Relaxed structures from a DFT study of interstitial Fe near the interface of Si4O5N2 on Si(001)

They can include metastable forms and reference structures, such as a clean host or a free molecule. Learned potentials proposed many of the starting structures, and made any amorphous part.

A periodic cell (FeH6N22O54Si154, charge -2, net moment 2 μB), relaxed in r2SCAN:
237
Lattice="11.5491 0 0 0 11.5491 0 -0.5436 -0.5228 28.8671" pbc="T T T"
O 10.88 7.288 0.13
O 0.427 11.345 0.26
O 3.322 11.345 0.307
O 8.203 7.232 0.461
Si 10.338 11.429 0.515
Si 9.284 3.871 0.595
Si 4.969 11.413 0.598
Si 2.179 3.559 0.653
Si 5.177 3.908 0.768
Si 5.396 7.749 0.905
Si 2.231 7.39 1.148
Si 1.867 11.329 1.109
Si 9.654 7.429 1.24
O 3.885 7.117 1.275
Si 9.592 1.798 1.816
Si 5.529 1.771 1.952
Si 9.643 9.61 2.037
Fe 5.242 5.81 2.08
Si 1.874 1.801 2.224
Si 1.661 5.384 2.154
Si 5.591 9.689 2.155
Si 1.834 9.372 2.338
Si 9.362 5.46 2.373
Si 7.596 1.741 3.231
Si 5.524 4.012 3.159
Si 7.245 5.766 3.343
Si 11.39 1.85 3.419
Si 7.62 9.602 3.368
Si 3.766 1.704 3.574
Si 3.56 5.47 3.607
Si 11.345 5.471 3.582
Si 3.77 9.43 3.635
Si 11.413 9.457 3.577
Si 7.484 3.704 4.703
Si 7.598 -0.079 4.764
Si 7.532 7.616 4.765
Si 11.409 11.451 4.816
Si 3.694 7.454 4.909
Si 11.371 7.482 4.866
Si 3.707 11.359 4.938
Si 3.654 3.587 5.009
Si 11.381 3.621 4.968
Si 5.66 3.644 6.242
Si 9.396 3.685 6.202
Si 1.747 7.529 6.234
Si 5.649 7.537 6.207
Si 9.429 7.544 6.19
Si 1.751 11.418 6.223
Si 5.681 11.401 6.19
Si 9.481 11.436 6.177
Si 1.724 3.628 6.343
Si 9.462 9.493 7.533
Si 5.632 1.73 7.597
Si 9.446 1.77 7.583
Si 1.749 5.615 7.616
Si 5.65 5.603 7.571
Si 9.44 5.62 7.565
Si 1.727 9.481 7.551
Si 5.624 9.474 7.552
Si 1.742 1.716 7.659
Si 3.7 1.728 8.947
Si 3.707 5.623 8.941
Si 3.664 9.492 8.888
Si 7.544 9.484 8.918
Si 11.373 9.5 8.926
Si 7.536 1.725 8.958
Si 11.359 1.736 8.974
Si 7.542 5.617 8.961
Si 11.361 5.63 8.959
Si 3.667 -0.183 10.313
Si 7.524 -0.18 10.345
Si -0.166 3.673 10.297
Si 3.694 3.662 10.275
Si 7.524 3.661 10.28
Si -0.164 7.593 10.29
Si 3.666 7.59 10.271
Si 7.537 7.574 10.288
Si -0.178 -0.172 10.355
Si 1.776 3.647 11.641
Si 9.442 3.63 11.619
Si 5.605 3.677 11.639
Si 9.467 7.609 11.637
Si 5.59 7.657 11.619
Si 1.768 -0.174 11.709
Si 5.568 -0.172 11.686
Si 9.452 -0.167 11.71
Si 1.755 7.562 11.665
Si 9.485 5.607 12.838
Si 5.541 5.69 12.853
Si 5.561 1.753 13.03
Si 1.755 5.583 12.961
Si 1.749 1.754 13.075
Si 9.441 1.756 13.072
Si 1.805 9.46 13.094
Si 5.615 9.516 13.13
Si 9.444 9.487 13.1
Si 7.52 5.77 14.047
Si -0.211 5.438 14.254
Si 3.691 5.673 14.313
Si 7.477 1.725 14.398
Si -0.151 9.42 14.416
Si -0.185 1.713 14.455
Si 3.674 1.817 14.453
Si 3.707 9.461 14.544
Si 7.552 9.624 14.539
Si 7.318 3.859 15.297
Si -0.128 7.362 15.533
Si 7.519 7.544 15.593
Si -0.193 -0.232 15.822
Si 3.731 -0.096 15.831
Si -0.267 3.62 15.845
Si 3.604 3.811 15.758
Si 3.719 7.474 15.878
Si 7.62 -0.016 16.072
Si 9.06 3.86 16.75
Si 5.613 4.452 16.803
Si 9.479 7.092 16.765
Si 5.764 6.797 16.935
Si 1.675 6.88 16.933
Si 1.738 0.178 17.038
H 1.718 1.675 17.081
Si 1.694 4.384 17.068
Si 5.577 -0.032 17.319
N 9.273 5.435 17.406
Si 9.676 -0.03 17.482
O 8.298 2.776 17.81
O 1.361 7.865 18.232
O 5.355 10.122 18.227
O 6.024 3.966 18.361
N 9.772 7.636 18.416
N 5.646 1.35 18.454
O 6.258 6.992 18.5
O 9.492 10.245 18.48
O 10.227 1.122 18.559
Si 6.889 2.618 18.62
O 1.971 3.718 18.562
Si 9.687 6.008 18.934
Si 1.831 -0.051 19.371
Si 9.388 8.938 19.419
O 11.116 5.434 19.45
N 3.548 -0.097 19.636
O 3.404 8.675 19.584
Si 4.416 9.948 19.561
Si 1.793 8.382 19.691
Si 4.528 1.327 19.807
Si 7.12 7.074 19.866
N 1.033 1.491 19.972
Si 1.907 3.044 20.035
N 7.791 8.677 19.997
Si 10.857 1.323 20.055
O 7.378 2.355 20.136
N 8.46 5.925 20.104
N 1.175 9.995 20.08
N 3.468 2.532 20.585
O 1.343 7.102 20.677
O 7.546 -0.274 20.781
Si 0.425 5.707 20.805
O 10.358 9.027 20.777
O 5.407 9.716 20.82
O 10.599 0 20.944
O 10.136 2.505 20.912
H 6.129 6.853 20.919
O 1.3 4.299 20.982
Si 7.015 9.767 21.044
Si 7.03 1.203 21.242
Si -0.115 10.192 21.204
N 5.351 1.166 21.368
Si 8.985 5.656 21.708
N 10.715 5.902 21.998
H 2.885 0.523 22.098
Si 3.856 1.62 22.086
O 8.608 4.166 22.22
Si 9.237 2.681 22.273
O 7.983 1.657 22.468
O 8.056 6.706 22.522
O 7.34 9.308 22.577
O 0.516 10.357 22.704
O 5.601 7.523 23.305
Si 7.202 7.849 23.271
O 10.152 2.466 23.578
O 3.902 2.069 23.654
H 1.138 4.683 23.714
Si 10.936 6.209 23.678
O 10.803 7.79 24.052
H 7.105 4.388 24.195
N 0.821 5.482 24.249
Si 0.989 10.898 24.189
O 3.186 8.166 24.331
O 2.499 -0.067 24.376
O 9.624 5.574 24.409
O 0.04 0.578 24.629
Si 4.669 7.566 24.634
Si 3.556 1.052 24.924
N 7.807 7.774 24.865
Si 10.464 1.684 24.958
N 7.07 4.972 25.018
O 4.54 6.035 25.206
Si 8.344 6.101 25.246
N 0.865 9.516 25.188
O 4.901 0.291 25.396
Si 10.888 8.773 25.354
O 9.765 9.929 25.43
O 9.191 0.931 25.614
Si 2.18 8.51 25.581
N 5.354 8.633 25.793
Si 1.294 5.546 25.908
O 10.953 2.8 26
Si 5.661 5.122 25.982
Si 7.034 8.878 25.967
N 7.25 10.598 26.007
O 2.984 1.933 26.151
O 2.424 4.448 26.243
O 1.75 7.068 26.167
Si 8.883 11.027 26.263
Si 5.894 -0.049 26.657
N 5.054 3.675 26.668
O 10.825 7.901 26.704
O 2.962 9.263 26.762
N 8.812 6.136 26.887
Si 3.356 3.322 26.956
N -0.031 5.256 26.975
O 6.2 6.029 27.218
Si 4.494 9.056 27.225
O 6.373 1.337 27.344
Si -0.415 3.625 27.376
Si 10.402 6.493 27.402
O 7.459 8.383 27.454
Si 7.504 6.783 27.756
O 9.217 10.997 27.848
Si 6.034 2.842 27.928
N 5.092 10.545 27.859
O 0.694 2.802 28.197
O 4.572 7.838 28.264
O 7.475 3.415 28.408
O 9.905 3.699 28.386
H 1.441 7.035 28.572
N 3.142 3.205 28.672

A periodic cell (FeH6N22O54Si154, charge +2, net moment 2 μB), relaxed in r2SCAN:
237
Lattice="11.5491 0 0 0 11.5491 0 -0.5436 -0.5228 28.8671" pbc="T T T"
O 10.904 7.265 0.137
O 0.416 11.308 0.29
Si 4.427 7.396 0.355
O 3.352 11.259 0.359
Si 9.282 3.825 0.543
Si 10.314 11.4 0.469
Si 2.161 3.447 0.607
Si 5.002 11.239 0.6
Si 5.313 3.35 0.666
Fe 3.381 5.543 0.75
Si 2.065 7.576 0.923
Si 9.468 7.447 0.985
Si 1.865 11.289 1.107
O 5.822 4.813 1.278
O 5.571 7.604 1.647
Si 9.563 1.778 1.78
Si 9.584 9.561 1.947
Si 5.502 1.553 2.095
Si 1.596 5.54 2.098
Si 1.842 1.774 2.226
Si 9.299 5.523 2.211
Si 5.606 9.428 2.201
Si 5.606 5.955 2.442
Si 1.834 9.368 2.389
Si 7.598 1.739 3.249
Si 11.344 1.852 3.39
Si 7.649 9.557 3.377
Si 3.556 5.642 3.526
Si 11.262 5.55 3.508
Si 11.347 9.44 3.523
Si 3.719 1.746 3.599
Si 7.534 5.714 3.697
Si 3.758 9.46 3.667
Si 7.51 3.633 4.789
Si 11.379 11.443 4.771
Si 7.56 11.458 4.765
Si 3.71 3.708 4.888
Si 11.374 3.666 4.882
Si 11.355 7.517 4.861
Si 7.602 7.69 4.906
Si 3.689 7.527 4.959
Si 3.697 11.405 4.959
Si 1.762 3.69 6.23
Si 5.637 3.683 6.229
Si 9.426 3.686 6.206
Si 1.724 7.54 6.244
Si 1.716 11.414 6.199
Si 5.666 11.415 6.205
Si 9.471 11.429 6.161
Si 5.653 7.564 6.25
Si 9.486 7.577 6.283
Si 1.756 1.763 7.579
Si 5.62 1.759 7.584
Si 9.455 1.765 7.576
Si 1.753 5.617 7.603
Si 5.657 5.621 7.589
Si 9.441 5.617 7.591
Si 1.719 9.499 7.555
Si 5.617 9.502 7.585
Si 9.479 9.534 7.581
Si 3.685 1.748 8.925
Si -0.161 1.762 8.94
Si 7.533 1.753 8.944
Si 3.703 5.632 8.941
Si 3.651 9.508 8.897
Si 7.544 9.504 8.938
Si 7.544 5.626 8.98
Si 11.373 5.623 8.963
Si -0.161 9.522 8.951
Si 3.661 -0.158 10.306
Si -0.152 -0.137 10.349
Si 7.522 -0.148 10.343
Si -0.16 3.674 10.3
Si 3.69 3.67 10.272
Si 7.526 3.671 10.289
Si -0.161 7.596 10.288
Si 3.664 7.601 10.271
Si 7.537 7.588 10.297
Si 9.447 3.634 11.622
Si 1.779 3.651 11.65
Si 5.601 3.681 11.642
Si 9.471 7.613 11.64
Si 5.587 7.666 11.624
Si 1.777 -0.156 11.72
Si 5.565 -0.153 11.682
Si 9.461 -0.142 11.697
Si 1.754 7.565 11.673
Si 9.486 5.612 12.842
Si 5.537 5.696 12.855
Si 5.562 1.763 13.036
Si 1.756 5.586 12.97
Si 1.754 1.764 13.089
Si 9.445 1.765 13.075
Si 1.809 9.468 13.096
Si 5.615 9.529 13.125
Si 9.452 9.502 13.084
Si 7.519 5.775 14.044
Si -0.214 5.436 14.256
Si 3.693 5.675 14.317
Si 7.479 1.727 14.395
Si -0.15 9.424 14.407
Si -0.182 1.712 14.459
Si 3.678 1.819 14.462
Si 3.714 9.466 14.543
Si 7.557 9.633 14.523
Si 7.321 3.862 15.293
Si -0.129 7.366 15.529
Si 7.523 7.553 15.588
Si -0.185 -0.237 15.819
Si 3.735 -0.097 15.835
Si -0.269 3.617 15.849
Si 3.608 3.816 15.762
Si 3.726 7.478 15.879
Si 7.616 -0.01 16.07
Si 9.058 3.86 16.756
Si 5.619 4.452 16.809
Si 9.478 7.09 16.772
Si 5.77 6.805 16.945
Si 1.675 6.886 16.937
Si 1.744 0.178 17.038
H 1.727 1.677 17.046
Si 1.696 4.38 17.076
Si 5.576 -0.039 17.332
N 9.272 5.435 17.405
Si 9.675 -0.037 17.479
O 8.295 2.766 17.793
O 1.356 7.855 18.233
O 5.355 10.114 18.23
N 5.644 1.348 18.449
O 6.034 3.962 18.356
N 9.759 7.638 18.413
O 10.238 1.126 18.525
O 6.26 6.987 18.505
O 9.46 10.241 18.466
Si 6.893 2.608 18.622
O 1.974 3.715 18.558
Si 9.685 6.009 18.939
Si 1.834 -0.05 19.374
O 11.117 5.437 19.444
Si 9.371 8.939 19.42
N 3.549 -0.101 19.635
O 3.399 8.67 19.576
Si 4.414 9.94 19.568
Si 1.79 8.38 19.693
Si 4.53 1.323 19.808
Si 7.116 7.066 19.879
Si 10.855 1.331 20.03
N 1.034 1.491 19.96
Si 1.91 3.041 20.036
N 7.783 8.665 20.015
O 7.39 2.331 20.13
N 8.462 5.922 20.113
N 1.169 9.995 20.067
N 3.471 2.531 20.584
O 1.334 7.103 20.681
O 7.541 -0.297 20.808
Si 0.429 5.7 20.799
O 10.349 9.029 20.767
O 5.396 9.701 20.832
O 10.58 0.004 20.907
O 10.131 2.514 20.883
H 6.133 6.835 20.938
O 1.31 4.299 20.978
Si 7.003 9.748 21.066
Si 7.034 1.187 21.247
Si -0.131 10.203 21.175
N 5.353 1.165 21.37
Si 8.991 5.634 21.71
N 10.723 5.862 22.007
H 2.884 0.534 22.11
Si 3.861 1.625 22.081
Si 9.239 2.672 22.249
O 8.604 4.155 22.235
O 7.992 1.645 22.468
O 8.092 6.674 22.576
O 7.316 9.273 22.605
O 0.496 10.391 22.678
Si 7.226 7.818 23.299
O 5.634 7.431 23.359
O 10.175 2.45 23.545
O 3.91 2.067 23.665
H 1.328 4.853 23.663
Si 10.939 6.173 23.678
O 10.762 7.762 24.015
Si 0.971 10.9 24.158
H 7.02 4.431 24.318
N 0.846 5.495 24.279
O 3.205 8.108 24.316
O 2.482 -0.068 24.383
O 9.664 5.54 24.483
O 0.04 0.567 24.668
Si 4.687 7.54 24.657
Si 3.564 1.026 24.897
Si 10.451 1.674 24.922
N 7.824 7.746 24.915
N 0.85 9.479 25.114
N 7.096 4.979 25.166
Si 8.382 6.096 25.296
Si 10.879 8.745 25.298
O 4.898 0.229 25.362
O 4.581 6.073 25.387
O 9.776 9.912 25.405
Si 2.17 8.511 25.518
O 9.171 0.92 25.573
N 5.36 8.638 25.806
Si 1.331 5.567 25.921
O 10.903 2.796 25.99
Si 7.05 8.82 26.019
N 7.276 10.528 25.994
Si 5.724 5.191 26.147
O 3.07 1.912 26.184
O 1.824 7.082 26.224
Si 8.897 11.012 26.21
O 2.467 4.468 26.308
Si 5.945 -0.089 26.567
O 2.927 9.409 26.628
N 5.105 3.69 26.705
O 10.846 7.879 26.667
Si 3.419 3.321 26.916
N 8.829 6.132 26.943
N 0.011 5.249 26.997
O 6.552 1.297 27.132
Si 4.43 9.179 27.113
Si -0.398 3.612 27.34
Si 10.431 6.488 27.391
O 6.22 6.012 27.498
O 7.41 8.364 27.548
Si 6.142 2.729 27.752
N 5.099 10.59 27.841
O 9.237 10.999 27.809
Si 7.599 6.785 27.948
O 0.762 2.769 28.11
O 7.5 3.4 28.336
O 4.362 8.04 28.268
O 9.989 3.648 28.446
H 1.118 7.454 28.435
N 3.219 3.181 28.721

A periodic cell (FeH6N22O54Si154, charge +2, net moment 2 μB), relaxed in HSE06:
237
Lattice="11.5491 0 0 0 11.5491 0 -0.5436 -0.5228 28.8671" pbc="T T T"
O 10.903 7.253 0.135
O 0.411 11.312 0.324
Si 4.409 7.418 0.358
O 3.346 11.257 0.379
Si 10.312 11.401 0.496
Si 2.169 3.431 0.609
Si 9.286 3.817 0.551
Si 4.993 11.233 0.609
Si 5.279 3.342 0.663
Fe 3.382 5.516 0.712
Si 9.472 7.445 0.978
Si 2.065 7.603 0.974
Si 1.863 11.299 1.13
O 5.682 4.834 1.291
O 5.534 7.595 1.674
Si 9.567 1.779 1.802
Si 9.584 9.555 1.958
Si 5.496 1.552 2.103
Si 1.623 5.552 2.123
Si 1.845 1.779 2.244
Si 9.317 5.524 2.212
Si 5.59 9.419 2.214
Si 1.832 9.394 2.425
Si 5.591 5.961 2.482
Si 7.595 1.736 3.257
Si 11.346 1.856 3.407
Si 7.644 9.549 3.381
Si 11.273 5.551 3.519
Si 11.339 9.442 3.542
Si 3.721 1.754 3.616
Si 3.55 5.664 3.585
Si 7.546 5.703 3.694
Si 3.756 9.468 3.697
Si 7.51 3.627 4.796
Si 11.375 11.447 4.784
Si 7.557 11.453 4.768
Si 3.709 3.712 4.91
Si 11.374 3.67 4.895
Si 11.354 7.516 4.872
Si 7.6 7.683 4.907
Si 3.68 7.545 5.001
Si 3.697 11.416 4.977
Si 1.759 3.692 6.245
Si 5.641 3.685 6.241
Si 9.424 3.686 6.214
Si 1.712 11.419 6.209
Si 5.669 11.419 6.215
Si 9.466 11.431 6.168
Si 1.713 7.549 6.268
Si 5.658 7.567 6.264
Si 9.482 7.575 6.288
Si 1.752 1.765 7.589
Si 5.623 1.761 7.593
Si 9.452 1.766 7.582
Si 1.75 5.62 7.614
Si 5.658 5.624 7.598
Si 9.439 5.617 7.596
Si 1.713 9.508 7.568
Si 5.621 9.507 7.594
Si 9.476 9.535 7.584
Si 3.685 1.749 8.928
Si -0.164 1.764 8.945
Si 3.703 5.634 8.946
Si 3.651 9.511 8.9
Si 7.546 9.508 8.945
Si 7.534 1.755 8.951
Si 7.545 5.629 8.986
Si 11.37 5.625 8.969
Si -0.167 9.528 8.958
Si 3.662 -0.156 10.308
Si 7.524 -0.146 10.348
Si -0.161 3.676 10.302
Si 3.691 3.671 10.272
Si 7.527 3.673 10.291
Si -0.162 7.6 10.288
Si 3.664 7.605 10.271
Si 7.538 7.592 10.3
Si -0.155 -0.133 10.354
Si 9.447 3.637 11.622
Si 1.779 3.654 11.647
Si 5.602 3.681 11.639
Si 9.472 7.617 11.64
Si 5.587 7.669 11.622
Si 1.776 -0.155 11.72
Si 5.566 -0.152 11.682
Si 9.461 -0.139 11.701
Si 1.753 7.568 11.671
Si 9.489 5.615 12.836
Si 5.538 5.697 12.844
Si 5.564 1.765 13.033
Si 1.758 5.59 12.964
Si 1.756 1.767 13.084
Si 9.446 1.77 13.074
Si 1.808 9.469 13.094
Si 5.617 9.529 13.123
Si 9.452 9.504 13.084
Si 7.519 5.778 14.03
Si -0.211 5.441 14.248
Si 3.697 5.675 14.306
Si 7.481 1.729 14.39
Si -0.15 9.427 14.405
Si -0.18 1.718 14.452
Si 3.68 1.82 14.454
Si 3.715 9.463 14.536
Si 7.557 9.634 14.52
Si 7.325 3.868 15.28
Si -0.126 7.367 15.526
Si 7.526 7.548 15.575
Si 3.611 3.818 15.748
Si -0.185 -0.229 15.809
Si 3.732 -0.097 15.823
Si -0.268 3.625 15.837
Si 3.735 7.471 15.866
Si 7.615 -0.007 16.061
Si 9.059 3.865 16.744
Si 5.622 4.454 16.793
Si 9.477 7.082 16.762
Si 5.779 6.802 16.938
Si 1.686 6.881 16.921
Si 1.743 0.195 17.021
H 1.726 1.695 17.009
Si 1.699 4.381 17.059
Si 5.571 -0.034 17.32
N 9.279 5.433 17.404
Si 9.675 -0.033 17.47
O 8.289 2.761 17.764
O 1.384 7.844 18.223
O 5.353 10.124 18.218
O 6.034 3.957 18.334
N 5.64 1.354 18.427
N 9.748 7.641 18.397
O 9.459 10.239 18.444
O 10.237 1.12 18.523
O 1.971 3.72 18.542
O 6.276 6.987 18.494
Si 6.892 2.605 18.599
Si 9.685 6.018 18.936
Si 1.838 -0.042 19.356
O 11.115 5.456 19.448
Si 9.373 8.945 19.404
N 3.551 -0.092 19.615
O 3.409 8.678 19.572
Si 4.417 9.952 19.558
Si 1.804 8.381 19.68
Si 4.53 1.331 19.784
N 1.037 1.497 19.942
Si 7.126 7.077 19.87
Si 10.862 1.325 20.024
Si 1.91 3.049 20.018
N 7.789 8.676 20.008
N 1.182 9.998 20.045
O 7.395 2.321 20.101
N 8.469 5.936 20.115
N 3.469 2.533 20.564
O 1.343 7.111 20.672
O 10.363 9.032 20.739
O 7.544 -0.295 20.822
Si 0.435 5.712 20.794
O 5.401 9.715 20.818
O 10.603 -0.002 20.899
O 10.136 2.494 20.889
H 6.137 6.851 20.929
O 1.313 4.308 20.96
Si 7.003 9.751 21.062
Si 7.031 1.194 21.228
Si -0.114 10.196 21.157
N 5.353 1.175 21.338
Si 9 5.643 21.708
N 10.733 5.879 22.008
H 2.886 0.53 22.085
Si 3.862 1.622 22.054
Si 9.239 2.668 22.246
O 8.629 4.158 22.221
O 7.974 1.666 22.452
O 8.087 6.669 22.576
O 7.306 9.263 22.596
O 0.512 10.369 22.662
Si 7.217 7.812 23.294
O 5.628 7.428 23.361
O 3.927 2.049 23.638
O 10.154 2.43 23.553
H 1.33 4.865 23.66
Si 10.938 6.178 23.681
O 10.761 7.761 24.034
Si 0.98 10.885 24.14
H 7.029 4.421 24.329
N 0.84 5.491 24.284
O 3.209 8.096 24.327
O 2.487 -0.074 24.358
O 9.658 5.545 24.474
O 0.039 0.546 24.64
Si 4.693 7.536 24.665
Si 3.572 1.017 24.87
Si 10.459 1.654 24.922
N 7.812 7.747 24.91
N 0.859 9.472 25.11
N 7.1 4.978 25.169
Si 8.381 6.102 25.289
Si 10.889 8.74 25.315
O 4.898 0.224 25.365
O 4.595 6.072 25.395
O 9.779 9.894 25.449
Si 2.173 8.496 25.524
O 9.192 0.902 25.598
N 5.359 8.643 25.809
Si 1.327 5.556 25.923
O 10.932 2.772 25.984
Si 7.049 8.822 26.02
N 7.278 10.531 26.014
O 3.07 1.917 26.138
Si 5.733 5.187 26.153
O 1.824 7.068 26.228
Si 8.902 11.003 26.241
O 2.465 4.462 26.316
Si 5.939 -0.088 26.575
O 2.926 9.386 26.64
N 5.106 3.689 26.713
O 10.873 7.867 26.678
Si 3.421 3.305 26.901
N 8.837 6.143 26.932
N 0.009 5.233 26.998
O 6.533 1.3 27.147
Si 4.432 9.18 27.12
Si -0.406 3.596 27.336
Si 10.437 6.48 27.391
O 6.235 6.004 27.5
O 7.41 8.36 27.543
Si 6.129 2.731 27.77
N 5.089 10.594 27.849
O 9.232 10.997 27.84
Si 7.608 6.785 27.938
O 0.729 2.764 28.144
O 4.385 8.058 28.29
O 7.471 3.39 28.391
O 9.952 3.629 28.408
H 1.104 7.415 28.472
N 3.205 3.119 28.685

A periodic cell (FeH6N22O54Si154, charge +1, net moment 3 μB), relaxed in HSE06:
237
Lattice="11.5491 0 0 0 11.5491 0 -0.5436 -0.5228 28.8671" pbc="T T T"
O 10.896 7.246 0.065
Fe 1.213 6.25 0.153
O 0.418 11.331 0.327
O 3.317 11.3 0.359
Si 10.322 11.399 0.506
Si 2.21 3.523 0.646
Si 9.302 3.804 0.581
O 5.189 6.032 0.642
Si 4.96 11.246 0.64
Si 4.709 7.565 0.728
Si 5.199 3.286 0.826
Si 9.459 7.424 0.984
Si 1.863 11.366 1.146
Si 2.473 7.671 1.306
Si 9.575 1.764 1.829
O 5.789 8.113 1.803
Si 9.59 9.558 1.964
Si 5.498 1.462 2.138
Si 5.511 5.216 2.067
Si 1.832 5.445 2.213
Si 9.405 5.496 2.228
Si 1.852 1.835 2.258
Si 5.616 9.684 2.305
Si 1.845 9.518 2.51
Si 7.598 1.717 3.277
Si 11.361 1.853 3.432
Si 7.427 5.601 3.444
Si 7.677 9.666 3.43
Si 11.386 5.528 3.511
Si 3.724 1.73 3.647
Si 3.737 5.567 3.579
Si 11.337 9.445 3.563
Si 3.774 9.578 3.779
Si 7.529 7.613 4.727
Si 7.521 3.641 4.757
Si 11.377 11.448 4.813
Si 7.623 -0.052 4.851
Si 11.375 3.668 4.916
Si 3.734 7.53 4.923
Si 11.371 7.49 4.857
Si 3.731 3.675 4.958
Si 3.693 -0.087 5.084
Si 9.504 -0.096 6.232
Si 5.677 3.667 6.249
Si 9.417 3.684 6.209
Si 1.758 7.531 6.216
Si 9.422 7.529 6.174
Si 5.68 7.559 6.219
Si 5.701 -0.112 6.255
Si 1.765 3.677 6.262
Si 1.699 11.428 6.262
Si 9.463 9.481 7.535
Si 1.748 1.771 7.629
Si 5.659 1.768 7.629
Si 9.47 1.789 7.618
Si 1.765 5.623 7.601
Si 5.673 5.625 7.577
Si 9.435 5.624 7.569
Si 1.73 9.476 7.553
Si 5.645 9.488 7.577
Si 3.701 1.75 8.938
Si 3.719 5.631 8.933
Si 11.373 5.63 8.945
Si 3.67 9.496 8.885
Si 7.56 9.493 8.936
Si 11.378 9.487 8.921
Si -0.158 1.778 8.981
Si 7.557 1.756 8.985
Si 7.552 5.629 8.976
Si -0.156 -0.163 10.33
Si 3.676 -0.17 10.299
Si 7.541 -0.164 10.35
Si -0.153 3.696 10.311
Si 3.703 3.675 10.273
Si 7.54 3.683 10.301
Si -0.156 7.588 10.285
Si 3.677 7.597 10.266
Si 7.549 7.584 10.299
Si 9.457 3.645 11.631
Si 1.79 3.66 11.647
Si 5.612 3.683 11.643
Si 9.481 7.609 11.641
Si 5.597 7.662 11.62
Si 1.78 -0.171 11.7
Si 5.578 -0.164 11.679
Si 9.476 -0.156 11.7
Si 1.764 7.561 11.664
Si 9.498 5.616 12.848
Si 5.547 5.695 12.851
Si 5.574 1.757 13.026
Si 1.77 5.589 12.969
Si 1.76 1.757 13.066
Si 9.458 1.762 13.066
Si 1.817 9.461 13.088
Si 5.626 9.521 13.123
Si 9.462 9.494 13.087
Si 7.527 5.775 14.037
Si -0.199 5.439 14.253
Si 3.707 5.672 14.31
Si -0.17 1.713 14.446
Si 7.492 1.722 14.385
Si 3.685 1.812 14.441
Si -0.139 9.419 14.405
Si 3.722 9.456 14.534
Si 7.566 9.626 14.521
Si 7.335 3.86 15.28
Si -0.116 7.362 15.531
Si 7.535 7.543 15.583
Si 3.618 3.808 15.744
Si -0.178 -0.233 15.807
Si 3.738 -0.101 15.817
Si -0.258 3.617 15.836
Si 3.743 7.467 15.87
Si 7.623 -0.013 16.06
Si 9.068 3.857 16.746
Si 5.629 4.444 16.789
Si 9.488 7.075 16.766
Si 5.785 6.794 16.939
Si 1.696 6.87 16.923
Si 1.75 0.19 17.019
H 1.734 1.69 17.016
Si 1.71 4.37 17.059
Si 5.576 -0.039 17.314
N 9.287 5.425 17.41
Si 9.682 -0.04 17.469
O 8.297 2.755 17.77
O 1.39 7.828 18.228
O 5.354 10.117 18.212
O 6.038 3.948 18.334
N 5.645 1.345 18.428
N 9.76 7.632 18.404
O 9.473 10.23 18.445
O 10.241 1.11 18.529
O 1.982 3.712 18.547
O 6.28 6.976 18.498
Si 6.897 2.597 18.598
Si 9.692 6.01 18.941
Si 1.842 -0.05 19.352
Si 9.384 8.938 19.407
O 11.12 5.445 19.456
N 3.555 -0.1 19.613
O 3.414 8.669 19.573
Si 4.421 9.944 19.552
Si 1.809 8.37 19.683
Si 4.535 1.322 19.787
N 1.043 1.488 19.943
Si 7.133 7.072 19.871
Si 10.868 1.316 20.028
Si 1.919 3.039 20.021
N 7.798 8.67 20.005
N 1.187 9.988 20.041
O 7.398 2.315 20.102
N 8.475 5.932 20.119
N 3.477 2.522 20.57
O 1.347 7.101 20.677
O 10.371 9.027 20.745
O 7.552 -0.303 20.816
Si 0.44 5.701 20.802
O 5.407 9.709 20.809
O 10.613 -0.009 20.907
O 10.141 2.486 20.893
H 6.143 6.851 20.93
O 1.316 4.295 20.964
Si 7.008 9.745 21.057
Si 7.036 1.184 21.226
Si -0.101 10.189 21.163
N 5.359 1.16 21.338
Si 8.998 5.64 21.715
N 10.735 5.862 22.014
H 2.893 0.519 22.088
Si 3.872 1.608 22.064
Si 9.239 2.662 22.247
O 8.627 4.152 22.219
O 7.979 1.656 22.451
O 8.077 6.666 22.577
O 7.301 9.257 22.59
O 0.539 10.361 22.66
Si 7.2 7.81 23.296
O 5.614 7.427 23.367
O 3.951 2.035 23.641
O 10.151 2.431 23.556
H 1.17 4.677 23.744
Si 10.939 6.174 23.687
O 10.796 7.765 24.003
Si 1.005 10.886 24.141
H 7 4.392 24.281
N 0.821 5.442 24.306
O 3.207 8.079 24.347
O 2.505 -0.067 24.366
O 9.646 5.562 24.471
O 0.041 0.54 24.613
Si 4.688 7.506 24.689
Si 3.58 1.033 24.902
Si 10.465 1.642 24.918
N 7.801 7.75 24.906
N 7.067 4.947 25.122
N 0.866 9.481 25.116
Si 8.329 6.086 25.258
Si 10.886 8.761 25.278
O 4.899 0.255 25.43
O 4.575 6.02 25.371
O 9.767 9.906 25.416
Si 2.176 8.494 25.544
O 9.202 0.906 25.612
N 5.353 8.605 25.836
Si 1.349 5.533 25.932
O 10.983 2.767 25.958
Si 7.035 8.822 26.034
N 7.261 10.54 26.047
O 3.03 1.952 26.12
Si 5.711 5.134 26.147
O 1.771 7.062 26.207
Si 8.893 11.001 26.25
O 2.459 4.46 26.404
O 10.837 7.868 26.626
Si 5.912 -0.095 26.661
O 2.932 9.349 26.673
N 5.095 3.663 26.788
N 8.803 6.109 26.894
Si 3.407 3.274 27.003
N 0.01 5.225 27.049
Si 4.43 9.088 27.187
O 6.462 1.284 27.311
Si -0.407 3.539 27.341
Si 10.371 6.491 27.303
O 6.265 6.01 27.411
O 7.443 8.351 27.544
O 9.252 10.983 27.837
Si 6.077 2.745 27.926
Si 7.597 6.768 27.928
N 5.084 10.522 27.89
O 0.723 2.771 28.192
O 4.338 7.88 28.244
O 9.903 3.578 28.34
O 7.444 3.41 28.481
N 3.197 2.989 28.722
H 1.382 7.282 28.693
